Compound	Space group	Case	Method	Remark	Result
Al substituting for Ru at the metastable form of the coincidence interface of RuAl(110) with O-terminated α-quartz SiO2(0001)	-	SiO2 strained 1.1% and -1% to fit a 10:6 surface-cell match at 0°, antisite density one per 1.26 nm²	r2SCAN meta-GGA	not checked against measurements; an idealized interface, with no sites tried inside the SiO2; the partner has distorted; the clean interface may be only metastable; may not be fully relaxed; the host has moments that may be an artifact; the interface was relaxed in a higher electronic state; the conductor would break within itself first; the fracture surfaces are metastable; the bare oxygen-rich face may have a lower form	surface segregation energy E_seg^surf relative to the antisite in bulk RuAl, antisite on the RuAl fracture surface (negative if bound) -2.25 eV
H2 adsorbed on Ru(0001) precovered with 2.9 tmm per nm²	-	1.02 nm² cell, tmm: trimethylenemethane	r2SCAN+rVV10//rev-vdW-DF2	the same calculation in rev-vdW-DF2 missed its lab check on clean surfaces; an adsorbed state may be short-lived	binding energy to the surface (negative if bound) -0.43 eV
4H-SiC (space group P6₃mc) in which P replaces 2.08% of the C atoms (1.0×10²¹ cm⁻³)	-	neutral impurity under periodic boundary conditions, hexagonal-layer site surrounded by 4 Si, site-symmetry group 3m, cell held at the undoped r2SCAN lattice, without spin-orbit coupling	TASK on r2SCAN geometries	not checked against measurements; another form is close in energy, and other methods may prefer it	Fermi level position above the CBM (pristine host, same electron density, compensating jellium) 0.382 eV
wurtzite-type AlN with magnesium substituted on 8.33% and tin on 8.33% of the cation sites	-	no applied stress, one SQS realization with cell contents Al40Mg4Sn4N48, uniformly poled (one domain)	HSE06 hybrid DFT	the same calculation in r2SCAN+rVV10 missed its lab check	33 component of the piezoelectric strain tensor d 6.6 pm/V; 31 component of the piezoelectric strain tensor d -2.7 pm/V; 15 component of the piezoelectric strain tensor d -3.3 pm/V; piezoelectric strain coefficient d33,f of a laterally clamped film, along c 4.89 pm/V
Ge	-	N substitutional paired with a Si substitutional, total magnetic moment 0 μB for q = +1 and 1 μB for q = 0	DD-r2SCAN	one charge would lose its carrier to a band	ΔQ in the one-dimensional configuration coordinate diagram (+1/0) 5.90 amu^½ Å; peak atomic displacement for the +1/0 charge-state pair 0.56 Å
W	Im-3m	interstitial O, under 1 bar of O2, if no compound forms	r2SCAN+rVV10 on rescaled r2SCAN geometries	the same calculation in r2SCAN missed its lab check on heats of solution	log₁₀ ceq (dissolved O atoms per host atom, T = 100 °C) -15.6; log₁₀ ceq (dissolved O atoms per host atom, T = 400 °C) -10.5; log₁₀ ceq (dissolved O atoms per host atom, T = 800 °C) -8.1
the reaction SiO* → O* + Si* on Al/Ir-terminated IrAl(110)	-	-	harmonic transition-state theory on r2SCAN+rVV10//rev-vdW-DF2	the same calculation in rev-vdW-DF2 missed its lab check on barriers; a pose that displaces a surface atom is lower; only an estimate, as no saddle converged	log₁₀ of the forward rate constant kf (s⁻¹) at 200 °C 6.3; log₁₀ of the forward rate constant kf (s⁻¹) at 300 °C 7.3; log₁₀ of the forward rate constant kf (s⁻¹) at 400 °C 8.0
Si(100)-(2×1), with one OH and one H on each dimer, and every OH on the same side of the row	-	C atom (bonded to 3 H and C; one of 3 alike) of intact adsorbed GaEt3, coverage 0.85 per nm²	r2SCAN+rVV10	-	length of the C–H bond 1.09 Å; bond distance R(C–C) 1.53 Å; height z (z = 0 at the top heavy atom of the adsorbate-free surface) 2.4 Å
a-Ga-Zn-O (cation ratio Ga:Zn = 2:1)	-	O atom (neighbours Ga at 1.80 Å (which has 4 O), Ga at 1.94 Å (5 O), Ga at 1.97 Å (3 O); 2.9 Å from the defect) at an O vacancy holding one H (charge 0; as H on metal; the missing O was bonded to 2 Ga and 2 Zn; nearest metals Ga at 1.9 Å, Zn at 2.1 Å, Ga at 2.1 Å, Zn at 3.2 Å and Ga at 3.2 Å)	LAK on r2SCAN geometries	a learned potential made the glass; this form is never the stable one in HSE06	s-projected atomic spin population (PAW sphere) 0.004 electrons; np↑ − np↓ within the atomic PAW sphere 0.048 electrons
free-standing defect-free h-BN monolayer with one Ni adatom, at 6% biaxial tensile strain	-	at the saddle point for penetration through the sheet	r2SCAN+rVV10	-	deformation energy of the sheet 4.21 eV
the gas-phase dissociation Zr(OMe)4(OH2) → Zr(OMe)3(OH2) + OCH3	-	-	ωB97M-V//ωB97X-D3(BJ)	not checked against measurements	bond strength (BDE, 0 K) 4.83 eV
(111)-oriented TiN terminated by a full monolayer of NH instead of the next plane of nitrogen	-	reaction N-H* + Hf(NMe2)4 → N-Hf(NMe2)3* + HNMe2 (Hf(NMe2)4 = tetrakis(dimethylamido)hafnium), supercell area of 0.93 nm²	RPBE//r2SCAN+rVV10	not checked against measurements; includes a surface proton's move; the gaseous product is hardly bound there	reaction energy to the adsorbed products, relative to the separated reactants 2.58 eV